## wz-GaN:Li,Nb with 16.7% Li and 16.7% Nb as percentages of all cation sites, cell and ions relaxed to zero stress, single Ga32Li8Nb8N48 SQS cell
hybrid DFT (HSE06) results
remark: the same calculation in r2SCAN+rVV10 missed its lab check
in-plane optical dielectric constant (perpendicular to c): 5.85
optical dielectric constant along the c-axis: 6.12

## HfSiO4 in I4_1/amd, gallium substitutional on hafnium (Ga_Hf), chemical potentials referenced to the elemental phases
rev-vdW-DF2 with HSE06 band edges results
remark: not checked against measurements
ΔHf (EF = E_VBM + Eg/2): 6.45 eV
stable charge state q at midgap EF: -1 e

## bare Ru(0001), tricarbonyl(2,3-dimethylbutadiene)ruthenium adsorbed on a full inhibitor layer of acetic acid (bound by AcOH → C2H3O2* + ½ H2; 7.6 per nm²), less one molecule per cell,, 1.57 nm² cell, gas at 10 Pa
transition-state theory on optB88-vdW//r²SCAN+rVV10 results
remark: not checked against measurements; with estimated vibrations
base-10 logarithm of the equilibrium fractional coverage of the intact adsorbate at 250 °C, without reactions: -9.2

## amorphous Si3N4 film surface with NH2 and NH site densities of 4.3 and 4.3 nm⁻², respectively, reaction RuO4 → RuO4* (in which the surface's Si-N bond parts) at a full inhibitor layer of octylphosphonic acid (bound by OctPO3H2 + NH2* → PC8H18O3* + NH3; 4.3 per nm²), 1.16 nm² periodic slab model
optB88-vdW//r²SCAN+rVV10 results
remark: not checked against measurements; from a constrained structure, not a true saddle; its edge-sharing tetrahedra may be unusually reactive; one patch of a glass that a learned potential made; the slab has a lower form
saddle-point energy relative to the isolated reactants: 5.01 eV
activation energy from the adsorbed state: 5.49 eV
inhibitor-induced shift in transition-state energy (inhibited minus uninhibited surface, each at its best site): 4.82 eV

## amorphous InGaZnO4 bearing 6.9 OH groups per square nanometer, Al atom (in C4H10Al; bonded to 2 C, and to 2 O of the surface) of reacted AlEt3 (split into C4H10Al (on O) and C2H5 (on Ga)), coverage 0.86 × 10¹⁴ cm⁻²
r²SCAN on r²SCAN+rVV10 geometries results
remark: one small patch, and a learned potential made the glass; the surface is metastable, as it has a lower form; other products may be lower
Q_Bader of Al (ground state): 2.36 e
final-state Bader charge of Al, including the core-hole charge: 2.54 e
number of electrons gained by the adsorbate on core-hole formation from Bader analysis, which overestimates the charge transfer: 0.25

## SiMe3(NHSiMe3) adsorbed on amorphous SiO2 with 4.1 OH per nm², undissociated, 0.69 molecules/nm²
RPBE-D3//r²SCAN+rVV10 results
remark: the same calculation in r2SCAN+rVV10 missed its lab check; one small patch, and a learned potential made the glass; the surface is metastable, as it has a lower form
adsorption energy (negative if bound): -1.05 eV

## gas-phase dissociation MoCl2(NCMe)⁺ (rearranged) → MoCl(NCMe)⁺ + Cl, NCMe: acetonitrile
ωB97M-V//ωB97X-D3(BJ) results
remark: not checked against measurements
dissociation energy at 0 K: 3.49 eV

## fluorinated monoclinic HfO2(-111), with 18.3 F per nm², Al atom (in CH3Al; bonded to C, and to 3 F of the surface) of reacted AlMe3 (split into CH3Al (on F) and C2H6 (with no bond to the surface)), coverage 0.76 per nm²
r²SCAN+rVV10 results
remark: the surface is metastable, as it has a lower form; other products may be lower
length of the Al–C bond: 1.91 angstrom
minimum adsorbate–substrate bond length d(Al–F): 1.72 angstrom
d_max(Al–F_surf): 1.77 angstrom
height above the topmost non-hydrogen atom of the adsorbate-free surface: 0.6 angstrom